Calculated properties

Compound, System, Theory, Remark, Result
monoclinic hafnium(IV) oxide, "H_{i}–Sn_{Hf} center, charge +1, C1 symmetry, local vibrational mode: the highest of 2, mainly a stretch of O-H", RPBE at r²SCAN's lattice, -, harmonic frequency ω 3446 cm⁻¹
am-InGaZnO4, "H atom (neighbours Ga at 1.67 Å (which has 4 O), Zn at 1.87 Å (3 O); nearest O at 2.54 and 2.58 Å) at an O vacancy holding one H (charge -1; as H on metal; the missing O was bonded to 1 In, 1 Ga and 2 Zn; nearest metals Ga at 1.7 Å, Zn at 2.0 Å, Zn at 2.4 Å, In at 3.1 Å and Ga at 3.2 Å)", r2SCAN, "such values missed their lab check, which had only other elements; a learned potential made the glass; it may ionize in a larger cell; metals trap two of the electrons, and in HSE06 such forms are almost never as stable as charge +1", ²H quadrupolar coupling constant (C_Q) 0.063 MHz; asymmetry parameter of the nuclear quadrupole interaction 0.07
a single Ir adatom on Ir(111) with Pt in a quarter of its top layer, -, r²SCAN+rVV10, the added element's arrangement is assumed, "d(ad–Ir), shortest, most stable site 2.44 Å; elevation above the unadsorbed surface's outermost atom at the energetically lowest site 1.72 Å; q_Bader at the most stable adsorption site -0.05 e; abs(ms) of the adatom from Hirshfeld partitioning, lowest-energy adsorption site 0.87 μB"
Σ73 (11 -3 4)[11-2] symmetric tilt grain boundary in bcc Mo, -, RPBE, the same calculation in r2SCAN missed its lab check, grain boundary energy per unit area 1.930 J/m2
"hydroxylated α-cristobalite SiO2(101) (single silanols, 4.9 OH/nm²)", "band of the skeletal bend at C bonded to three C and N (mixed with the C-C stretch of CH3 bonded to C; rock of CH3 bonded to C; the highest in wavenumber of 3 such; 5 modes per cell) at the reacting site after the step O-H* + Mo(NtBu)2(NMe2)2 → O-Mo(NtBu)2(NMe2)* + HNMe2, lateral cell size 1.6 nm²", rev-vdW-DF2, such values missed their lab check in r2SCAN+rVV10; the product may have lower forms, intensity-weighted average harmonic wavenumber 1180 cm⁻¹
the gas-phase dissociative ionization e⁻ + ReO3(OMe) → ReO3⁺ + OCH3 + 2 e⁻, -, r²SCAN-D4//ωB97X-D3(BJ), not checked against measurements, thermodynamic threshold energy at 0 K 14.70 eV
a-Si3N4 with 4.3 NH2 sites and 4.3 NH sites per nm² of surface, "C atom (bonded to 3 H and N; C-N 1.46 Å) of intact adsorbed Zr(NMe2)4, surface coverage 0.86 nm⁻²", PBEsol ΔSCF on r²SCAN+rVV10 geometries, "not checked against measurements; one small patch, and a learned potential made the glass; the surface is metastable, as it has a lower form; partly dissociated, with a bond stretched by over 18%; a bond of the surface opens", C 1s binding energy shift with respect to C bound to 3 H and one N in gas-phase TDMAZr -1.89 eV
"P42/nmc-phase ZrO2 whose cation sites are 18.8% Fe and whose O sites are 4.69% vacant, the vacancies compensating the dopant", "fully relaxed, single Zr26Fe6O61 SQS", PBEsol, "the same calculation in r2SCAN+rVV10 missed its lab check; the tetragonal cell is distorted, and is tetragonal only on average; an electronic state is unsure", relative energy with respect to the ferroelectric Pca2_1 phase -35.5 meV per formula unit
an N vacancy in a stack of monoclinic ZrO2(010) between TiN(001) electrodes, "in the electrode's outer plane at interface 1, at a site bonded to 5 Ti, 9.2×10¹³ per cm²", HSE06, one site in one model; only its sign was checked against measurements, ΔSBH for electrons (positive = increase in effective work function) -0.09 eV
H-passivated Si(111) surface with one H bonded to each top-layer Si, "band of the Si-H stretch of SiH bonded to three Si (5 modes per cell) at the reacting site before the step Si-H* + SiMe3(NMe2) → Si-SiMe3* + HNMe2, lateral cell size 1.2 nm²", r²SCAN+rVV10, -, ω_harm (lowest mode of the band) 2144 cm⁻¹; harmonic wavenumber of the highest mode in the band 2151 cm⁻¹
gas-phase dissociation RuCp(SiH3)(CO)2 → RuCp(CO)2 + SiH3, -, PBE0-D3(BJ)//ωB97X-D3(BJ), not checked against measurements, bond dissociation energy at 0 K 3.05 eV
fcc gold, Sb_{Au}, r2SCAN, the same calculation in PBEsol missed its lab check, "elastic dipole P, with Pij = P δij (positive for expansion of the host) 6.8 eV"